Q: What does DFT-r2SCAN give for AuCdPd₄ (space group C2/m)?
A: The ΔE_f is -0.24 eV per atom.

Q: What does DFT-r2SCAN give for S₈V₅ (space group C2/m)?
A: The ΔE_f is -1.20 eV per atom.

Q: What does r2SCAN+rVV10 give for Be₂CuGaTe₄ (space group I4̄)?
A: The ΔE_f is -0.38 eV per atom.

Task: estimate the DFT-PBEsol result for V₃Zn (space group Pm3̄n).
Answer: ΔE_f 0.02 eV per atom

Task: estimate the DFT-r2SCAN result for Ru₃Si₂Th (space group P6/mmm).
Answer: ΔE_f -0.77 eV per atom

Q: What does DFT-r2SCAN give for In₄Ni₄Sr₃ (space group I4̄3m)?
A: The ΔE_f is -0.33 eV per atom.

Q: What does DFT-r2SCAN give for GeNi₅ (space group P4/mmm)?
A: The ΔE_f is -0.13 eV per atom.

Q: What does DFT-r2SCAN give for SeSiZr (space group P4/nmm)?
A: The ΔE_f is -1.21 eV per atom.

Task: estimate the DFT-r2SCAN result for AuNSc₃ (space group Imma).
Answer: ΔE_f -1.33 eV per atom

Task: estimate the r2SCAN+rVV10 result for S₃SeSn₄ (space group P1̄).
Answer: ΔE_f -0.51 eV per atom

Q: What does r2SCAN+rVV10 give for tetragonal LaO₄V (space group I4₁/amd)?
A: The ΔE_f is -3.31 eV per atom.

Task: estimate the r2SCAN+U result for Na4Cu3FeO8 (space group P-1).
Answer: ΔE_f -1.27 eV per atom

Task: estimate the DFT-r2SCAN result for Ga₂Pd₂Sr (space group P4/nmm).
Answer: ΔE_f -0.75 eV per atom

Q: What does DFT-r2SCAN give for Ho₃S₆Tm₂ (space group C2/m)?
A: The ΔE_f is -2.36 eV per atom.

Task: estimate the DFT-r2SCAN result for Al2MoO6 (space group P42/mnm).
Answer: ΔE_f -2.73 eV per atom

Task: estimate the r2SCAN+U result for MnO₆Pr₂Ti (space group P2₁/c).
Answer: ΔE_f -3.32 eV per atom